Calculated properties

[r2SCAN+rVV10] SiO₂(101) (α-cristobalite, 4.9 single silanols/nm²), band of the O-H stretch of hydrogen-bonded OH bonded to Hf and Si (one mode per cell) at the reacting site after the step O-H* + HfCl4 → O-HfCl3* + HCl, 1.6 nm² supercell (remark: the product may have lower forms): mean length of the stretching bonds = 0.978 Å, Cartesian force constant between the bond's two atoms (along the bond) = 42.9 eV/Å², hydrogen-bond length from H to O = 2.15 Å
[r2SCAN+rVV10] β-Si₃N₄(0001) with 6.0 NH₂/nm² and 6.0 NH/nm², band of the antisymmetric N-H stretch of weakly hydrogen-bonded NH2 bonded to Si (2 modes per cell) at the reacting site before the step N-H* + SiMe2(NMe2)2 → N-SiMe(NMe2)2* + CH4, 1.5 nm² supercell: mean length of the stretching bonds = 1.011 Å, Cartesian force constant between the bond's two atoms (along the bond) = 41.9 eV/Å², hydrogen-bond length from H to N = 2.24 Å
[r2SCAN+rVV10] H–Si(100)(2×1) with one Si–H bond per dimer atom, band of the antisymmetric C-H stretch of CH3 bonded to O (the higher in wavenumber of 2 such; 2 modes per cell) at the reacting site after the step Si-H* + Si(nPr)(OMe)3 → Si-Si(nPr)(OMe)2* + MeOH, 1.2 nm² supercell (remark: the product may have lower forms): mean length of the stretching bonds = 1.092 Å, Cartesian force constant between the bond's two atoms (along the bond) = 30.0 eV/Å²
[rev-vdW-DF2] hydroxylated monoclinic HfO2(-111), with 2.3 terminal OH and 2.3 bridging OH per nm², band of the C-C stretch of CH bonded to two C (mixed with the bend of CH bonded to two C; the highest in wavenumber of 3 such; 2 modes per cell) at the reacting site after the step OH* + aniline → NHPh* + H2O, 1.3 nm² cell (remark: the product may have lower forms): mean length of the stretching bonds = 1.401 Å
[rev-vdW-DF2] hydroxylated α-Al₂O₃(0001) surface with 15.3 bridging OH groups per nm², band of the Al-O stretch of OH bonded to two Al and Hf (mixed with the motion of the slab's own bonds; skeletal bend at Al bonded to six O; one mode per cell) at the reacting site before the step O-HfCl3* + H2O → O-HfCl2(OH)* + HCl (earlier: HfCl4 binds at O-H and loses Cl as HCl), 1.4 nm² supercell: mean length of the stretching bonds = 1.870 Å